Calculated properties

According to SCAN+rVV10, a neutral Se vacancy defect (VSe) (site 2 of 6) in Mo3WS2Se6 (space group #6) (24-atom cell, from the pure elements) (remark: doubtful: it includes the strain energy of another functional's geometry) has a formation energy E_f of 3.0 eV.